CaSn2F11 (No. 72) / r2SCAN meta-GGA / energy above hull 64 meV/atom / cohesive energy 4.08 eV/atom / density 3.56 g/cm³ / formation energy with spin-orbit coupling -2.770 eV/atom
Ca3AlN3 (P21/c) / r2SCAN meta-GGA / electrons per atom (filled shells, Al 3p) 0.9 / band centre from the valence band top (filled shells, Al 3p) -2.34 eV / electrons per atom (filled shells, N 2p) 4.8 / band centre from the valence band top (filled shells, N 2p) -1.29 eV
GdAgSn (No. 186) / r2SCAN meta-GGA / nearest neighbours (Ag–Sn) 2.81 Å / nearest neighbours (Gd–Ag) 3.08 Å
Cs3P2Cl9 (P-3m1) / r²SCAN+rVV10 shifted to the HSE06 gap / refractive index at long wavelengths 2.06 / electronic permittivity 4.23 / refractive index at 589 nm 2.21 / birefringence at long wavelengths 0.011 / birefringence at 589 nm 0.026 / Abbe number 7.2